Calculated properties

Within r²SCAN+rVV10, NaICl<sub>6</sub> [C2/c, no. 15] is found to have a calculated SOC-corrected minimum direct gap of 2.21 eV.
K<sub>2</sub>PtU<sub>3</sub>O<sub>12</sub> [R-3m, no. 166] was studied in DFT (r2SCAN), where its calculated SOC-corrected minimum direct gap equals 1.24 eV.